Simulation summary

Compound  Case  Method  Remark  Isotropic ²⁷Al HFCC [MHz]  ²⁷Al anisotropic hyperfine constant b (A∥ = a + 2b) [MHz]
corundum (Al$_2$O$_3$)  interstitial iron atom (Fe$_{i}$), charge +1, spin 3/2, about Ci symmetry, nucleus: Al with 6 O at 1.83 to 2.03 Å, 2.82 Å from the atom with the most spin, mean of 2 alike  HSE  the isotropic part lacks core polarization  0.24  0.82